{"compound": "2H-molybdenum(IV) sulfide", "system": "complex formed by an O-for-S substitution and a F-for-S substitution, 2H polytype, at the measured lattice, charge -1, Cs symmetry, local vibrational mode: the highest of 4", "method": "r2SCAN", "isotope shift of the harmonic wavenumber (¹⁸O in place of ¹⁶O at the defect's O) [cm-1]": -22.0}
{"compound": "magnesia", "space_group": "No. 225", "system": "O interstitial, charge -2, Td symmetry, local vibrational mode: the only one, 3-fold degenerate", "method": "r2SCAN", "remark": "its lab check passed, but had no case like this", "isotope shift of the harmonic wavenumber (¹⁸O in place of ¹⁶O at the defect's O) [cm-1]": -29.2}
{"compound": "wurtzite gallium(III) nitride", "space_group": "No. 186", "system": "complex formed by a Mn-for-Ga substitution and a Li-for-Ga substitution, charge -1, Cs symmetry, local vibrational mode: the 4th highest of 7, in a phonon gap", "method": "r2SCAN", "remark": "its lab check passed, but had no case like this", "isotope shift of the harmonic wavenumber (⁶Li in place of ⁷Li at the defect's Li) [cm-1]": 8.2}
{"compound": "zinc blende gallium(III) arsenide", "space_group": "No. 216", "system": "complex formed by a Ga monovacancy and an O-for-As substitution, charge -2, C3v symmetry, local vibrational mode: the only one, 2-fold degenerate", "method": "r2SCAN", "remark": "the cell may be too small", "isotope shift of the harmonic wavenumber (¹⁸O in place of ¹⁶O at the defect's O) [cm-1]": -21.1}
{"compound": "diamond-cubic germanium", "system": "complex formed by N on a lattice site and C on a lattice site, at the measured lattice, charge 0, C3v symmetry, local vibrational mode: the highest of 3, 2-fold degenerate", "method": "r2SCAN", "remark": "the cell may be too small", "isotope shift of the harmonic wavenumber (¹³C in place of ¹²C at the defect's C) [cm-1]": -22.7}
{"compound": "wurtzite ZnO", "space_group": "P63mc", "system": "Al on Zn's site next to Cu on Zn's site, charge +1, Cs symmetry, local vibrational mode: the 3rd highest of 7, mainly a stretch of O-Al", "method": "r2SCAN", "remark": "its lab check passed, but had no case like this", "isotope shift of the harmonic wavenumber (¹⁸O in place of ¹⁶O at an O 1.80 Å from the defect's Al) [cm-1]": -8.4}